{"compound": "ordered AlSb₀.₅As₀.₅", "space_group": "I-42d", "method": "r²SCAN+rVV10", "lattice thermal conductivity in its best direction at 300 K by the Boltzmann equation in r2SCAN [W/(m K)]": 43.19}
{"compound": "ordered SrHf₀.₇₅Ti₀.₂₅O₃", "space_group": "P-1", "method": "r2SCAN meta-GGA", "lattice thermal conductivity in its best direction at 300 K by the Boltzmann equation in r2SCAN [W/(m K)]": 2.67}
{"compound": "barium zinc chloride (BaZnCl₄)", "space_group": "I4₁/a", "system": "temperature: 300", "method": "r²SCAN+rVV10", "lattice thermal conductivity in its best direction at 300 K by the Boltzmann equation in r2SCAN [W/(m K)]": 1.07, "mean lattice thermal conductivity with one isotope of each element at 300 K by the Boltzmann equation in r2SCAN [W/(m K)]": 1.00, "share of the heat-carrying phonons' scattering that is by four-phonon collisions at 300 K by the Boltzmann equation in r2SCAN [%]": 17.0, "free path beyond which half of the heat is carried at 300 K by the Boltzmann equation in r2SCAN [nm]": 16.7, "lattice thermal conductivity along a at 300 K by the Boltzmann equation in r2SCAN [W/(m K)]": 1.07, "lattice thermal conductivity along b at 300 K by the Boltzmann equation in r2SCAN [W/(m K)]": 1.07}
{"compound": "GeSi2Se6", "space_group": "C2/c", "method": "r²SCAN+rVV10", "lattice thermal conductivity in its best direction at 300 K by the Boltzmann equation in r2SCAN [W/(m K)]": 2.13}
{"compound": "orthorhombic zinc silicon nitride", "space_group": "Pna2₁", "method": "r2SCAN meta-GGA", "lattice thermal conductivity in its best direction at 300 K by the Boltzmann equation in r2SCAN [W/(m K)]": 60.24, "rise in the lattice thermal conductivity in r2SCAN at 300 K with one isotope of each element [%]": 3.4}
{"compound": "strontium niobium oxide (Sr₃Nb₂O₇)", "space_group": "Cmcm", "system": "temperature: 300, grain: 20", "method": "r2SCAN meta-GGA", "remark": "without scattering by electrons; metallic, and in good metals electrons carry most of the heat; the lattice part leaves out scattering by electrons, so may be too high", "lattice thermal conductivity in its best direction at 300 K by the Boltzmann equation in r2SCAN [W/(m K)]": 2.63, "mean lattice thermal conductivity with one isotope of each element at 300 K by the Boltzmann equation in r2SCAN [W/(m K)]": 2.20, "lattice thermal conductivity along a at 300 K by the Boltzmann equation in r2SCAN [W/(m K)]": 1.55, "lattice thermal conductivity along b at 300 K by the Boltzmann equation in r2SCAN [W/(m K)]": 2.41, "lattice thermal conductivity along c at 300 K by the Boltzmann equation in r2SCAN [W/(m K)]": 2.63}
{"compound": "gallium aluminum phosphide (GaAl₂P₃)", "space_group": "Cc", "method": "r2SCAN meta-GGA", "lattice thermal conductivity in its best direction at 300 K by the Boltzmann equation in r2SCAN [W/(m K)]": 40.04}
{"compound": "Cu₃TaTe₂Se₂", "space_group": "Cmm2", "method": "r2SCAN meta-GGA", "lattice thermal conductivity in its best direction at 300 K by the Boltzmann equation in r2SCAN [W/(m K)]": 4.35}
{"compound": "NaSbI₄", "space_group": "P2/c", "system": "temperature: 300", "method": "r²SCAN+rVV10", "lattice thermal conductivity in its best direction at 300 K by the Boltzmann equation in r2SCAN [W/(m K)]": 0.85, "mean lattice thermal conductivity with one isotope of each element at 300 K by the Boltzmann equation in r2SCAN [W/(m K)]": 0.60, "share of the heat-carrying phonons' scattering that is by four-phonon collisions at 300 K by the Boltzmann equation in r2SCAN [%]": 11.8, "free path beyond which half of the heat is carried at 300 K by the Boltzmann equation in r2SCAN [nm]": 11.4, "lattice thermal conductivity along a at 300 K by the Boltzmann equation in r2SCAN [W/(m K)]": 0.36, "lattice thermal conductivity along b at 300 K by the Boltzmann equation in r2SCAN [W/(m K)]": 0.61}
{"compound": "scandium indium fluoride (ScInF₆)", "space_group": "R-3", "method": "r2SCAN meta-GGA", "lattice thermal conductivity in its best direction at 300 K by the Boltzmann equation in r2SCAN [W/(m K)]": 3.95}
{"compound": "LiScSiO4", "space_group": "Pnma", "method": "r2SCAN meta-GGA", "lattice thermal conductivity in its best direction at 300 K by the Boltzmann equation in r2SCAN [W/(m K)]": 5.47}
{"compound": "stannite CuZn₂InS₄", "space_group": "I-42m", "method": "r²SCAN+rVV10", "lattice thermal conductivity in its best direction at 300 K by the Boltzmann equation in r2SCAN [W/(m K)]": 14.37}
{"compound": "zinc beryllium sulfide (Zn₃BeS₄)", "space_group": "R3m", "method": "r²SCAN+rVV10", "lattice thermal conductivity in its best direction at 300 K by the Boltzmann equation in r2SCAN [W/(m K)]": 21.20}
{"compound": "AgCuInGaTe4", "space_group": "I-4", "method": "r2SCAN meta-GGA", "lattice thermal conductivity in its best direction at 300 K by the Boltzmann equation in r2SCAN [W/(m K)]": 3.73}
{"compound": "ordered BeSe₀.₇₅S₀.₂₅", "space_group": "P-4m2", "method": "r²SCAN+rVV10", "lattice thermal conductivity in its best direction at 300 K by the Boltzmann equation in r2SCAN [W/(m K)]": 75.95}
{"compound": "neodymium gallium oxide (Nd₃GaO₆)", "space_group": "Cmc2₁", "method": "r2SCAN meta-GGA", "lattice thermal conductivity in its best direction at 300 K by the Boltzmann equation in r2SCAN [W/(m K)]": 5.84}
{"compound": "magnesium mercury telluride (MgHg₂Te₃)", "space_group": "Imm2", "system": "temperature: 300", "method": "r²SCAN+rVV10", "lattice thermal conductivity in its best direction at 300 K by the Boltzmann equation in r2SCAN [W/(m K)]": 0.71, "mean lattice thermal conductivity with one isotope of each element at 300 K by the Boltzmann equation in r2SCAN [W/(m K)]": 0.58, "share of the heat-carrying phonons' scattering that is by four-phonon collisions at 300 K by the Boltzmann equation in r2SCAN [%]": 36.9, "free path beyond which half of the heat is carried at 300 K by the Boltzmann equation in r2SCAN [nm]": 17.5, "lattice thermal conductivity along a at 300 K by the Boltzmann equation in r2SCAN [W/(m K)]": 0.44, "lattice thermal conductivity along b at 300 K by the Boltzmann equation in r2SCAN [W/(m K)]": 0.71}
{"compound": "Ag₂BeSiTe₄", "space_group": "I-42m", "system": "temperature: 300", "method": "r2SCAN meta-GGA", "lattice thermal conductivity in its best direction at 300 K by the Boltzmann equation in r2SCAN [W/(m K)]": 2.17, "mean lattice thermal conductivity with one isotope of each element at 300 K by the Boltzmann equation in r2SCAN [W/(m K)]": 1.94, "share of the heat-carrying phonons' scattering that is by four-phonon collisions at 300 K by the Boltzmann equation in r2SCAN [%]": 17.4, "free path beyond which half of the heat is carried at 300 K by the Boltzmann equation in r2SCAN [nm]": 27.6, "lattice thermal conductivity along a at 300 K by the Boltzmann equation in r2SCAN [W/(m K)]": 2.17, "lattice thermal conductivity along b at 300 K by the Boltzmann equation in r2SCAN [W/(m K)]": 2.17}
{"compound": "LaGaOSe₂", "space_group": "Pca2₁", "system": "temperature: 300, grain: 1", "method": "r2SCAN meta-GGA", "lattice thermal conductivity in its best direction at 300 K by the Boltzmann equation in r2SCAN [W/(m K)]": 5.25, "mean lattice thermal conductivity with one isotope of each element at 300 K by the Boltzmann equation in r2SCAN [W/(m K)]": 4.00, "share of the heat-carrying phonons' scattering that is by four-phonon collisions at 300 K by the Boltzmann equation in r2SCAN [%]": 6.2, "free path beyond which half of the heat is carried at 300 K by the Boltzmann equation in r2SCAN [nm]": 31.6, "lattice thermal conductivity along a at 300 K by the Boltzmann equation in r2SCAN [W/(m K)]": 4.47, "lattice thermal conductivity along b at 300 K by the Boltzmann equation in r2SCAN [W/(m K)]": 2.07}
{"compound": "ordered Cd₀.₅Zn₀.₅Sb", "space_group": "P2₁2₁2₁", "method": "r²SCAN+rVV10", "lattice thermal conductivity in its best direction at 300 K by the Boltzmann equation in r2SCAN [W/(m K)]": 1.21, "rise in the lattice thermal conductivity in r2SCAN with dispersion forces at 300 K with one isotope of each element [%]": 0.22}
{"compound": "strontium cerium sulfide (Sr₃CeS₇)", "space_group": "Imm2", "method": "r²SCAN+rVV10", "lattice thermal conductivity in its best direction at 300 K by the Boltzmann equation in r2SCAN [W/(m K)]": 3.15}
{"compound": "2H-tin disulfide", "space_group": "P-3m1", "method": "r²SCAN+rVV10", "lattice thermal conductivity in its best direction at 300 K by the Boltzmann equation in r2SCAN [W/(m K)]": 16.14}
{"compound": "lithium zinc germanate", "space_group": "Pc", "method": "r2SCAN meta-GGA", "lattice thermal conductivity in its best direction at 300 K by the Boltzmann equation in r2SCAN [W/(m K)]": 15.22}
{"compound": "Ga₄SnSb₂Te", "space_group": "I-4", "system": "temperature: 300, grain: 20", "method": "r²SCAN+rVV10", "lattice thermal conductivity in its best direction at 300 K by the Boltzmann equation in r2SCAN [W/(m K)]": 13.32, "mean lattice thermal conductivity with one isotope of each element at 300 K by the Boltzmann equation in r2SCAN [W/(m K)]": 13.34, "share of the heat-carrying phonons' scattering that is by four-phonon collisions at 300 K by the Boltzmann equation in r2SCAN [%]": 12.0, "free path beyond which half of the heat is carried at 300 K by the Boltzmann equation in r2SCAN [nm]": 165.3, "lattice thermal conductivity along a at 300 K by the Boltzmann equation in r2SCAN [W/(m K)]": 13.32, "lattice thermal conductivity along b at 300 K by the Boltzmann equation in r2SCAN [W/(m K)]": 13.32}
{"compound": "ZrCuSiAs-type LaZnAsO", "system": "temperature: 300", "method": "r2SCAN meta-GGA", "lattice thermal conductivity in its best direction at 300 K by the Boltzmann equation in r2SCAN [W/(m K)]": 7.65, "mean lattice thermal conductivity with one isotope of each element at 300 K by the Boltzmann equation in r2SCAN [W/(m K)]": 6.21, "share of the heat-carrying phonons' scattering that is by four-phonon collisions at 300 K by the Boltzmann equation in r2SCAN [%]": 7.0, "free path beyond which half of the heat is carried at 300 K by the Boltzmann equation in r2SCAN [nm]": 21.9, "lattice thermal conductivity along a at 300 K by the Boltzmann equation in r2SCAN [W/(m K)]": 7.65, "lattice thermal conductivity along b at 300 K by the Boltzmann equation in r2SCAN [W/(m K)]": 7.65}
{"compound": "Mg₂Ga₂SeS₄", "space_group": "P-3m1", "method": "r²SCAN+rVV10", "lattice thermal conductivity in its best direction at 300 K by the Boltzmann equation in r2SCAN [W/(m K)]": 13.13}
{"compound": "calcium magnesium sulfide (CaMgS₂)", "space_group": "R-3m", "method": "r2SCAN meta-GGA", "lattice thermal conductivity in its best direction at 300 K by the Boltzmann equation in r2SCAN [W/(m K)]": 10.47}
{"compound": "chalcopyrite silver gallium telluride", "system": "temperature: 300", "method": "r2SCAN meta-GGA", "lattice thermal conductivity in its best direction at 300 K by the Boltzmann equation in r2SCAN [W/(m K)]": 1.73, "mean lattice thermal conductivity with one isotope of each element at 300 K by the Boltzmann equation in r2SCAN [W/(m K)]": 1.73, "share of the heat-carrying phonons' scattering that is by four-phonon collisions at 300 K by the Boltzmann equation in r2SCAN [%]": 24.0, "free path beyond which half of the heat is carried at 300 K by the Boltzmann equation in r2SCAN [nm]": 72.9, "lattice thermal conductivity along a at 300 K by the Boltzmann equation in r2SCAN [W/(m K)]": 1.73, "lattice thermal conductivity along b at 300 K by the Boltzmann equation in r2SCAN [W/(m K)]": 1.73, "expt.": "thermal conductivity = 1 W/(m K) (chalcopyrite, 300 K)"}
{"compound": "ordered CuIn₀.₅Ga₀.₅Te₂", "space_group": "I-4", "method": "r2SCAN meta-GGA", "lattice thermal conductivity in its best direction at 300 K by the Boltzmann equation in r2SCAN [W/(m K)]": 7.91}
{"compound": "bismuth indium sulfide (Bi₄In₂S₉)", "space_group": "P-3c1", "method": "r²SCAN+rVV10", "lattice thermal conductivity in its best direction at 300 K by the Boltzmann equation in r2SCAN [W/(m K)]": 1.44}
{"compound": "Sr₃Ge₂O₇", "space_group": "I4/mmm", "method": "r2SCAN meta-GGA", "lattice thermal conductivity in its best direction at 300 K by the Boltzmann equation in r2SCAN [W/(m K)]": 9.08}
{"compound": "Cu4HfSe4", "space_group": "I-42m", "method": "r2SCAN meta-GGA", "lattice thermal conductivity in its best direction at 300 K by the Boltzmann equation in r2SCAN [W/(m K)]": 2.42}